Q: What does DFT-r2SCAN give for a silicon dopant on an aluminum site in AlPd2Nb [P4/mmm, #123] (1 in 8) (remark: doubtful: the average over energy may be far from the value at the Fermi level itself, and can even change the other way)?
A: The density of states within about 0.4 eV of the Fermi level is 0.589 states/eV per atom.

Task: estimate the r²SCAN+rVV10 result for a neutral sulfur monovacancy in H2ZnSO5 [C2/c, #15] (36-atom cell).
Answer: net spin moment of the cell 6 μB and largest spin moment on one atom 1.469 μB

Q: What does DFT-PBEsol give for the (100) surface of InGa3 [I4/mmm] (4.1 Å film) (remark: doubtful)?
A: The work function is 4.12 eV.

Q: What does PBEsol+DMFT give for the (001) surface of Ti2NbCN2 [I4/mmm] (12.8 Å film)?
A: The calculated band gap is 0.00 eV.

Q: What does DFT-PBEsol give for a neutral Bi vacancy in Ba5BiAs2 [I4/mcm] (32-atom cell, from the pure elements) (remark: doubtful: it relaxed to a cell whose proportions differ from the given one's by over 8%)?
A: The defect formation energy is 3.36 eV.

Q: What does LAK give for Ga2SbS4 [I4/m, #87] (remark: doubtful: the average over energy may be far from the value at the Fermi level itself, and can even change the other way)?
A: The density of states within about 0.4 eV of the Fermi level is 0.378 states/eV per atom.

Q: What does DFT-PBEsol give for a copper dopant on a platinum site (10-fold site) in Pt7ZrGe2 [Fmmm, #69] (1 in 21)?
A: The substitution energy is 0.82 eV.

Task: estimate the DFT-HSE06 result for a neutral C vacancy in Ge5Si2C [Cmm2] (32-atom cell, from the pure elements) (remark: doubtful: it includes the strain energy of another functional's geometry).
Answer: defect formation energy -0.35 eV

Task: estimate the DFT-HSE06 result for In substituting for Hg in CuHgF5 [P-1] (1 in 4).
Answer: net spin moment of the cell 1 μB and largest spin moment on one atom 1.212 μB

Q: What does DFT-PBEsol give for Sc4P3Te [P63/mmc]?
A: The density of states within about 0.4 eV of the Fermi level is 0.256 states/eV per atom, the shear modulus (Hill average) is 62.39 GPa, the Young's modulus (Hill average) is 153.6 GPa, the elastic constant C11 is 167.6 GPa, the elastic constant C12 is 55.06 GPa and the elastic constant C13 is 63.87 GPa.

Q: What does DFT-r2SCAN give for a neutral F vacancy (site 1 of 2) in BaInVF6 [P3m1] (27-atom cell, from the pure elements)?
A: The defect formation energy is 5.22 eV.

Q: What does DD-RSH-CAM give for a platinum dopant on a lithium site (site 3 of 3) in TaLi3O4 [P2/c, #13] (1 in 12)?
A: The calculated gap between filled and empty levels is 4.055 eV, the net spin moment of the cell is 1 μB and the largest spin moment on one atom is 0.710 μB.

Q: What does DFT-HSE06 give for Cu2Nb(10-10) [P6/mmm, #191] (11.0 Å film) (remark: doubtful: it includes the strain energy of another functional's geometry)?
A: The surface energy is 2.26 J/m².

Task: estimate the DFT-PBEsol result for a gold dopant on a cobalt site (site 1 of 5) in Co5Fe3 [P3m1, #156] (5% Au) (remark: doubtful).
Answer: density of states within about 0.4 eV of the Fermi level 1.325 states/eV per atom, spin polarisation near the Fermi level -11.32 %, net spin moment of the cell 38.3 μB and largest spin moment on one atom 2.252 μB

Task: estimate the DFT-r2SCAN result for CuBaPS4(1 0 0) [I-4, #82] (16.9 Å film).
Answer: electron affinity 2.63 eV

Task: estimate the DFT-r2SCAN result for a chromium dopant on a gallium site in zinc-blende GaN (12.5% Cr).
Answer: net spin moment of the cell 3 μB and largest spin moment on one atom 2.505 μB